Computed values

La2YH6F3 (No. 166)
functional: SevenNet-l3i5 (machine-learned potential)
bulk modulus K: 91 GPa

cubic ScN
functional: revPBE
DOS near E_F (about ±0.4 eV): 0.033 states/eV per atom

SbVS4 (P-6m2), Ge substituting for Sb, 1 in 4
functional: PBE+D3(BJ)
remark: doubtful
total spin magnetic moment of the cell: 2.275 μ_B

AlGa2P3 (No. 36), (100) facet, film thickness 17.5 Å
functional: PBE
ionization potential: 5.42 eV

L12 Pd3Fe (Pm-3m), (111) surface, 11.0 Å film
functional: MEAM (force field)
surface energy γ: 1.78 J m⁻²

AlIn3P4 (No. 215)
functional: PET-OMat-S (machine-learned potential)
formation enthalpy: -0.32 eV/atom

Sc2InGaN4 (No. 123), (110) facet, film thickness 4.5 Å
functional: PBEsol
electron affinity: 3.80 eV

GaSe, nanosheet
functional: HSE06@PBE
computed band gap: 2.60 eV

Pb2TeS (R-3m), (11-20) surface, 10.9 Å film
functional: PBEsol
electron affinity: 4.33 eV

NaAgSe (P4/nmm), neutral Li interstitial, 24-atom cell, from the pure elements
functional: LDA
defect formation energy: 0.23 eV

Zn2PI (No. 160), Ge substitutional on P, sublattice concentration 1/7
functional: PBEsol+D3
remark: doubtful: the moment doesn't fit the electron count, so bands are partly filled on this k-mesh
total spin magnetic moment of the cell: 0.535 μ_B
max. atomic spin moment m_s: 0.133 μ_B

FeB-type ZrSi, Al substitutional on Si, 12.5% Al doping, -1.6% biaxial strain in the (001) plane
functional: PBEsol
lattice constant a: 6.837 angstrom
cell length b: 3.715 angstrom
cell parameter along the c axis: 5.367 angstrom
average nearest-neighbor distance at the 9-coordinate dopant site: 2.715 angstrom
volume change per atom: 0.933 %